Computed values

[r2SCAN] CdTe [Pbca, no. 61]: computed least direct gap = 1.26 eV, computed band gap with spin-orbit coupling = 1.00 eV [experiment: CdTe (F-43m): band gap = 1.56 eV (bulk); CdTe (cubic, F-43m): band gap = 1.44 eV (direct)]
[r2SCAN] Y2WN4 [Fd-3m, no. 227]: net magnetic moment = 0.00 μB per atom
[r²SCAN+U] Mg4Ni2SiO8 [I4/mmm]: density = 4.32 g/cm³, energy above competing phases = 42 meV/atom
[r2SCAN] V5CrGa3N3 [P31m] (remark: the magnetic order is undecided): largest atomic moment = 2.28 μB, magnetisation = 0.03 T, size of the spin polarisation at Fermi level = 12 %, lead of parallel spins over the best other order = -62 meV per magnetic atom
[vdW-DF-cx] tetragonal SiS2 [I-42d]: density = 2.38 g/cm³ [experiment: SiS2 (orthorhombic, Ibam): density = 2.02 g/cm³]
[HSE06] SrYMgZr2N5 [R3m, no. 160]: computed least direct gap = 2.04 eV
[r2SCAN] YMn4Sn [F-43m, no. 216]: density = 6.48 g/cm³, energy above competing phases = 175 meV/atom, cohesive energy = 3.49 eV/atom, states at Fermi level = 0.68 per eV per atom
[r2SCAN] Nb2V5Cu3 [P21/m, no. 11]: formation energy = 0.00 eV per atom
[r2SCAN] Y2Co3Ni [R-3m]: bulk modulus = 112 GPa
[r²SCAN+U] ZnNi3O4 [Cmmm, no. 65]: formation energy = -1.32 eV per atom
[HSE06] PBr5 [F-43m, no. 216]: computed band gap = 2.67 eV
[r2SCAN] Cr8GaGe3C4 [P63/mmc]: formation energy = -0.06 eV per atom